Simulation summary

CoZn5 (R32)
functional: DFT (PBEsol)
remark: without LO-TO splitting
ω_max(Γ): 240 cm⁻¹